Calculated properties

formula & symmetry & case & theory & remark & result \\
\hline
ZnBeGe2N4 & I-4 & - & r2SCAN meta-GGA & - & highest phonon frequency 863 cm-1; highest longitudinal phonon frequency at gamma 863 cm-1; mean phonon frequency 473 cm-1; Debye temperature of the mean phonon frequency 908 K; widest phonon gap 112 cm-1; zero point energy 88.0 meV/atom \\
cubic hafnium tungstate & - & - & r2SCAN meta-GGA & - & highest phonon frequency 1046 cm-1; mean phonon frequency 379 cm-1; Debye temperature of the mean phonon frequency 727 K; widest phonon gap 356 cm-1; zero point energy 70.5 meV/atom; isochoric specific heat at 298 K 0.303 J/(g K) \\
monoclinic SrScO$_5$As & C2/c & valence-band holes & HSE06 with spin–orbit coupling & - & Seebeck coefficient at 900 K (doping 1e+18 per cm³) 794 μV/K; Seebeck coefficient at 900 K (doping 1e+19 per cm³) 596 μV/K; Seebeck coefficient at 900 K (doping 1e+20 per cm³) 397 μV/K; Seebeck coefficient at 900 K (doping 1e+21 per cm³) 198 μV/K \\
tetragonal LiRbSe & P4/nmm & - & r2SCAN+rVV10 & without LO-TO splitting & highest zone-center phonon 363 cm⁻¹ \\
rhombohedral Ba$_2$NCl & R$\bar{3}$m & valence-band holes & r2SCAN with spin–orbit coupling & The undoped crystal's own electrons and holes change the coefficient by 10 μV/K or more up to 10¹⁸ per cm³ at 900 K, and the second set's often at heavier doping and lower temperature too. Those values hang on the gap, and on giving electrons and holes the same relaxation time. r2SCAN usually makes a gap too narrow. HSE06 gives these bands a gap of 1.88 eV & Seebeck coefficient at 300 K (doping 1e+18 per cm³) 700 μV/K; Seebeck coefficient at 300 K (doping 1e+19 per cm³) 501 μV/K; Seebeck coefficient at 300 K (doping 1e+20 per cm³) 306 μV/K; Seebeck coefficient at 300 K (doping 1e+21 per cm³) 129 μV/K \\
rhombohedral bismuth scandium oxide (BiScO$_3$) & R3c & - & r2SCAN meta-GGA & signs depend on the cell's orientation & ions' part of the Pockels coefficient (r33) 11.2 pm/V; ions' part of the Pockels coefficient (r13) 8.76 pm/V; ions' part of the Pockels coefficient (r51) 8.06 pm/V; ions' part of the Pockels coefficient (r22) 2.52 pm/V \\
BaGaAsO & P63mc & - & r2SCAN meta-GGA & signs depend on the cell's orientation & piezoelectric strain coefficient (d15) 10.7 pC/N; piezoelectric strain coefficient (d31) 0.3 pC/N; piezoelectric strain coefficient (d33) 2.8 pC/N \\
orthorhombic UCuKSe$_3$ & Cmcm & - & r2SCAN+rVV10 and HSE06 & - & electronic permittivity 6.13; ionic permittivity 5.10; refractive index 2.48; birefringence 0.557; reflectance below the gap 0.180; electronic polarisability 23.5 Å³ per formula unit \\